Q: What does r2SCAN+rVV10 give for Rh 2-mer on Si(111) with a complete CH$_{3}$ termination of one CH$_{3}$ on every top Si atom (best structure from the search, no reaction with the substrate) (remark: this method missed its lab check; may include a change of the surface itself; an atom lies within the surface; the lowest form lies wholly beneath the top layer)?
A: The per-atom dissociation energy of the supported cluster into isolated adatoms is 0.33 eV, the adatom detachment energy (one atom, final state an isolated adatom) is 0.66 eV, the E$_{form}$ per atom (vs. bulk metal) is 0.76 eV and the cohesive energy per atom of the adsorbed cluster, including its bonding to the surface, vs. free atoms (positive = bound) is 5.03 eV.